First-principles data

DFT-PBEsol gives FrLaO₂ (#194) a bulk modulus of 72 GPa. DFT-PBEsol predicts that MgSiP₂O₈ (#12) has a bulk modulus of 99 GPa. PET-MAD-S 1.6+D3(BJ) (machine-learned potential) gives CsAsTe₂ (#160) a bulk modulus of 31 GPa. PET-OMAD-S (machine-learned potential) predicts that Na₄AuBr₂Cl (#10) has a bulk modulus of 23 GPa.